gaseous P4, name: tetraphosphorus / binary-encounter-Bethe (BEB) theory on G0W0 levels//ωB97X-D3(BJ) (remark: not checked against measurements) / electron energy at the peak of the ionization cross section: 54 eV
gaseous AsH2(NiPr2), name: (diisopropylamino)arsine / binary-encounter-Bethe (BEB) theory on G0W0 levels//ωB97X-D3(BJ) (remark: not checked against measurements) / electron energy at the peak of the ionization cross section: 70 eV
gaseous In(NH2)(NHtBu)2, name: amidobis(tert-butylamido)indium / binary-encounter-Bethe (BEB) theory on G0W0 levels//ωB97X-D3(BJ) (remark: not checked against measurements) / electron energy at the peak of the ionization cross section: 74 eV
gaseous GeMe2(iPr), name: isopropyldimethylgermanium / binary-encounter-Bethe (BEB) theory on G0W0 levels//ωB97X-D3(BJ) (remark: not checked against measurements) / electron energy at the peak of the ionization cross section: 67 eV
gaseous GeCl3(OPh), name: trichloro(phenoxy)germane / binary-encounter-Bethe (BEB) theory on G0W0 levels//ωB97X-D3(BJ) (remark: not checked against measurements) / electron energy at the peak of the ionization cross section: 72 eV
gaseous SrF, name: strontium monofluoride / binary-encounter-Bethe (BEB) theory on G0W0 levels//ωB97X-D3(BJ) (remark: not checked against measurements) / electron energy at the peak of the ionization cross section: 44 eV
gaseous CF2=CH, name: 2,2-difluorovinyl radical / binary-encounter-Bethe (BEB) theory on G0W0 levels//ωB97X-D3(BJ) (remark: not checked against measurements) / electron energy at the peak of the ionization cross section: 98 eV
gaseous BeI, name: beryllium monoiodide / binary-encounter-Bethe (BEB) theory on G0W0 levels//ωB97X-D3(BJ) (remark: not checked against measurements) / electron energy at the peak of the ionization cross section: 50 eV
gaseous SiMe3Cl, name: chlorotrimethylsilane / binary-encounter-Bethe (BEB) theory on G0W0 levels//ωB97X-D3(BJ) (remark: not checked against measurements) / electron energy at the peak of the ionization cross section: 69 eV
gaseous OH, name: hydroxyl radical / binary-encounter-Bethe (BEB) theory on G0W0 levels//ωB97X-D3(BJ) (remark: not checked against measurements) / electron energy at the peak of the ionization cross section: 98 eV
gaseous SnH(NH2)2, name: diamidohydridotin / binary-encounter-Bethe (BEB) theory on G0W0 levels//ωB97X-D3(BJ) (remark: not checked against measurements) / electron energy at the peak of the ionization cross section: 66 eV
gaseous P(SH)2, name: bis(sulfanyl)phosphorus / binary-encounter-Bethe (BEB) theory on G0W0 levels//ωB97X-D3(BJ) (remark: not checked against measurements) / electron energy at the peak of the ionization cross section: 58 eV
gaseous AsFCl, name: chlorofluoroarsenic / binary-encounter-Bethe (BEB) theory on G0W0 levels//ωB97X-D3(BJ) (remark: not checked against measurements) / electron energy at the peak of the ionization cross section: 75 eV
gaseous Te(CF3)Cl, name: chloro(trifluoromethyl)tellurium / binary-encounter-Bethe (BEB) theory on G0W0 levels//ωB97X-D3(BJ) (remark: not checked against measurements) / electron energy at the peak of the ionization cross section: 81 eV
gaseous SeH(NHtBu), name: (tert-butylamido)hydridoselenium / binary-encounter-Bethe (BEB) theory on Hartree-Fock orbitals with an ωB97M-V threshold (remark: not checked against measurements) / electron energy at the peak of the ionization cross section: 72 eV